crystal & space group & case & theory & remark & result \\
\hline
Mg$_{8}$Hg$_{7}$RuSe$_{8}$S$_{8}$ & Cm, #8 & - & r²SCAN+rVV10 & - & density 5.29 g/cm³; cohesive energy 3.09 eV/atom \\
ordered In$_{0.5}$Al$_{0.5}$N & Cm, #8 & - & r²SCAN+rVV10 & - & formation energy -0.89 eV/atom \\
Sr$_{2}$LuCu$_{4}$O$_{8}$ & Cmmm, #65 & - & DFT (r2SCAN) & - & volume 12.5 Å³/atom \\
Zr2RuSb2 & Pn-3m & - & DFT (r2SCAN) & - & volume 23.7 Å³/atom \\
La$_{2}$Hf$_{3}$ & Cmcm, #63 & (1 0 0)-oriented surface & DFT (r2SCAN) & - & surface energy 0.44 J/m2 \\
RbNaGe2O5 & Pna21 & - & hybrid DFT (HSE06) & - & volume 16.3 Å³/atom \\
Mg$_{2}$CuZn$_{3}$ & P4$_{3}$32, #212 & - & DFT (r2SCAN) & - & volume 15.4 Å³/atom \\
Ag$_{3}$VTe$_{4}$ & P$\bar{4}$3m, #215 & (1 0 0)-oriented surface & r²SCAN+rVV10 & - & ionization energy 4.32 eV \\
Li2WO4 & Fd-3m & - & PBE0 & - & net magnetic moment 0.00 μB/atom \\
Na$_{3}$SrTa$_{4}$O$_{12}$ & Im$\bar{3}$, #204 & (1 0 0)-oriented surface & DFT (r2SCAN) & - & surface energy 1.28 J/m2 \\
ZnMn$_{3}$Sc$_{8}$O$_{16}$ & P$\bar{4}$m2, #115 & (1 1 0)-oriented surface & DFT (r2SCAN) & - & surface energy 1.25 J/m2 \\
Tl$_{9}$GaTi$_{3}$O$_{12}$ & Pm, #6 & (1 0 $\bar{1}$)-oriented surface & DFT (r2SCAN) & perhaps lowered by a distortion & surface energy 0.19 J/m2 \\